Calculated properties

| Compound | System | Theory | Remark | Mean cation Bader charge q_Bader in cation plane 7 [e] | Mean cation Bader charge q_Bader in cation plane 8 [e] |
|---|---|---|---|---|---|
| wurtzite-phase Al0.67Sc0.33N (0001) layer between two grounded Ti-terminated TiN (111) contacts | 8 cation planes thick, ordered alloy with zigzag chains of the rarer cation, rock-salt TiN strained to fit the film, abrupt single-domain model, polarized from bottom to top, with one N moved from the film's outermost layer into the electrode at the top interface, one per 55 Å², neutral cell, planes counted from the interface that the polarization points away from | r2SCAN+rVV10 | not checked against measurements; the electrode is strained by up to 5.6% | 2.21 | 1.39 |
| (001)-oriented polar orthorhombic ZrO2 (space group Pca2_1) between short-circuited (110)-oriented molybdenum electrodes | 8 cation planes thick, bcc Mo strained to fit the film, abrupt single-domain model, polarization counted from cubic fluorite, with 1/2 O removed for each outermost cation at its top interface, polarized away from the top interface, planes counted from the interface that the polarization points away from | r2SCAN+rVV10 | not checked against measurements | 2.67 | 2.25 |
| wurtzite Al0.67Sc0.33N(0001) capacitor with short-circuited Mo(110) electrodes | 8 cation planes thick, ordered alloy with zigzag chains of the rarer cation, bcc Mo strained to fit the film, single domain, with Ga in place of all the outermost cations at its top interface, polarized toward the top interface, planes counted from the interface that the polarization points away from | r2SCAN+rVV10 | not checked against measurements | 2.24 | 1.14 |